* SbNbO4 in #14, starting from the P-1 structure: PET-OMAD-S+D3(BJ) (machine-learned potential) ΔE (vs. P21/c phase) 0.00 meV atom⁻¹
* cubic ZrO2 in Fm-3m: GGA-PBEsol ΔE (vs. P21/c phase) 47.01 meV atom⁻¹
* hafnium oxide in #137: GGA-PBE ΔE (vs. P21/c phase) 54.49 meV atom⁻¹
* trigonal selenium: rev-vdW-DF2 ΔE (vs. P21/c phase) -64.22 meV atom⁻¹
* iron(III) tantalate in #65: LDA+U (remark: not the ground state; doubtful: it includes the strain energy of another functional's geometry) ΔE (vs. P21/c phase) -4.45 meV atom⁻¹
* hafnium diselenide in #194: LAK (remark: doubtful: it includes the strain energy of another functional's geometry) ΔE (vs. P21/c phase) 15.62 meV atom⁻¹
* CuCl2 in P4/mmm: GFN1-xTB (tight binding) (remark: doubtful: the reference from which the result counts may be unsound) ΔE (vs. P21/c phase) 206.0 meV atom⁻¹
* tetragonal tungsten trioxide in #130: AM05 (remark: doubtful: it includes the strain energy of another functional's geometry) ΔE (vs. P21/c phase) 2.25 meV atom⁻¹
* bismuth oxide in #117: MACE-MPA-0 (machine-learned potential) ΔE (vs. P21/c phase) 217.5 meV atom⁻¹
* NaSb in #194, relaxed from the NiAs structure type: LDA (remark: doubtful: it includes the strain energy of another functional's geometry) ΔE (vs. P21/c phase) 488.1 meV atom⁻¹
* zinc germanium nitride in #156: r²SCAN (remark: doubtful: it includes the strain energy of another functional's geometry) ΔE (vs. P21/c phase) 127.8 meV atom⁻¹
* ordered Hf0.5Zr0.5O2 in #65: GGA-PBE (remark: doubtful: it includes the strain energy of another functional's geometry) ΔE (vs. P21/c phase) 0.55 meV atom⁻¹